DFT results

Formula  Theory  Remark  Result
gas-phase reaction Ru2O2F8 → 2 RuOF4  r2SCAN+rVV10//PBE0-D3(BJ)  not checked against measurements  enthalpy change of dissociation at 298 K 21.2 kJ/mol
the gas-phase reaction [ZrI4]2 → 2 ZrI4  PBE0-D3(BJ)  not checked against measurements  Δ_dissH(298 K) 49.1 kJ/mol; reaction entropy at 298 K and 1 bar 162 J/(mol K)
gas-phase reaction [MoF4]2 → 2 MoF4  ωB97M-V//PBE0-D3(BJ)  not checked against measurements; a ground state's spin is unsure  Δ_dissH(298 K) 100.7 kJ/mol; Gibbs energy change on reaction at 298 K and 1 bar 48 kJ/mol; Gibbs energy change on reaction at 500 K and 1 bar 13 kJ/mol; Gibbs energy change on reaction at 700 K and 1 bar -21 kJ/mol
the gas-phase reaction [FeI2]2 → 2 FeI2  r2SCAN-D4//PBE0-D3(BJ)  a ground state's spin is unsure  Δ_dissH(298 K) 177.0 kJ/mol
gas-phase reaction [Ti(NHMe)4]2 → 2 Ti(NHMe)4  PBE0-D3(BJ)  not checked against measurements  Δ_dissH(298 K) 104.2 kJ/mol; reaction entropy at 298 K and 1 bar 273 J/(mol K)
the gas-phase reaction [InMe2(NH2)]2 → 2 InMe2(NH2)  PBE0-D3(BJ)  not checked against measurements  Δ_dissH(298 K) 202.5 kJ/mol; reaction entropy at 298 K and 1 bar 222 J/(mol K)
gas-phase reaction [GaF3]2 → 2 GaF3  PBE0-D3(BJ)  -  Δ_dissH(298 K) 160.0 kJ/mol; reaction entropy at 298 K and 1 bar 166 J/(mol K)
gas-phase reaction [GaH2I]2 → 2 GaH2I  PBE0-D3(BJ)  not checked against measurements  Δ_dissH(298 K) 99.8 kJ/mol; reaction entropy at 298 K and 1 bar 162 J/(mol K)
gas-phase reaction [CaEt2]2 → 2 CaEt2  CCSD(T)//PBE0-D3(BJ)  not checked against measurements  Δ_dissH(298 K) 260.0 kJ/mol
gas-phase reaction [AlMe2(OH)]2 → 2 AlMe2(OH)  r2SCAN-D4//PBE0-D3(BJ)  not checked against measurements  Δ_dissH(298 K) 234.3 kJ/mol
gas-phase reaction [Mg(NCO)2]2 → 2 Mg(NCO)2  CCSD(T)//PBE0-D3(BJ)  not checked against measurements  Δ_dissH(298 K) 211.3 kJ/mol
gas-phase reaction [Mg(OMe)2]2 → 2 Mg(OMe)2  CCSD(T)//PBE0-D3(BJ)  not checked against measurements  Δ_dissH(298 K) 282.3 kJ/mol
gas-phase reaction Hf2F8 → 2 HfF4  r2SCAN-D4//PBE0-D3(BJ)  not checked against measurements  enthalpy change of dissociation at 298 K 97.3 kJ/mol
gas-phase reaction [Cu(NEtMe)]2 → 2 Cu(NEtMe)  CCSD(T)//PBE0-D3(BJ)  not checked against measurements  Δ_dissH(298 K) 275.7 kJ/mol
gas-phase reaction [AlI3]2 → 2 AlI3  ωB97M(2)//PBE0-D3(BJ)  -  Δ_dissH(298 K) 101.2 kJ/mol
gas-phase reaction Cu3I3 → 3 CuI  RPBE//PBE0-D3(BJ)  not checked against measurements  enthalpy change of dissociation at 298 K 436.1 kJ/mol
gas-phase reaction [InMe2Et]2 → 2 InMe2Et  ωB97M-V//PBE0-D3(BJ)  -  Δ_dissH(298 K) 43.1 kJ/mol; Gibbs energy change on reaction at 298 K and 1 bar -26 kJ/mol; Gibbs energy change on reaction at 500 K and 1 bar -73 kJ/mol; Gibbs energy change on reaction at 700 K and 1 bar -119 kJ/mol
gas-phase reaction [GaMe2(OEt)]2 → 2 GaMe2(OEt)  ωB97M(2)//PBE0-D3(BJ)  not checked against measurements  Δ_dissH(298 K) 191.9 kJ/mol
gas-phase reaction [PbBr2]2 → 2 PbBr2  ωB97M(2)//PBE0-D3(BJ)  not checked against measurements  Δ_dissH(298 K) 122.9 kJ/mol
gas-phase reaction [RuCp(CO)2]2 → 2 RuCp(CO)2  ωB97M(2)//PBE0-D3(BJ)  not checked against measurements  Δ_dissH(298 K) 243.3 kJ/mol
gas-phase reaction [TiMe4]2 → 2 TiMe4  PBE0-D3(BJ)  not checked against measurements  Δ_dissH(298 K) 7.0 kJ/mol; reaction entropy at 298 K and 1 bar 214 J/(mol K)
gas-phase reaction [Sc(OEt)3]2 → 2 Sc(OEt)3  ωB97M(2)//PBE0-D3(BJ)  not checked against measurements  Δ_dissH(298 K) 277.6 kJ/mol
gas-phase reaction [AlMe2I]2 → 2 AlMe2I  ωB97M-V//PBE0-D3(BJ)  -  Δ_dissH(298 K) 113.8 kJ/mol; Gibbs energy change on reaction at 298 K and 1 bar 56 kJ/mol; Gibbs energy change on reaction at 500 K and 1 bar 17 kJ/mol; Gibbs energy change on reaction at 700 K and 1 bar -21 kJ/mol
gas-phase reaction [GaMe2(OtBu)]2 → 2 GaMe2(OtBu)  r2SCAN-D4//PBE0-D3(BJ)  not checked against measurements  Δ_dissH(298 K) 198.7 kJ/mol